DFT results

## ScAlV2O8 (space group I-4m2)
AM05 results
remark: doubtful: the cell and its end members may not have kept one structure
ΔH_mix relative to ScVO4 (I41/amd) and AlVO4 (I41/amd): 57.97 meV per atom